First-principles data

r²SCAN run on Rh₃YbC in #221 finished: E_form = -0.44 eV per atom
r²SCAN run on Nb₃Mg₅La₇BaO₂₄ in #8 finished: E_form = -3.37 eV per atom
r²SCAN run on AuCu₂La₈ in #12 finished: E_form = -0.21 eV per atom
r2SCAN+rVV10 run on Ti(HAsO4)2·H2O in P21/c finished: E_form = -1.63 eV per atom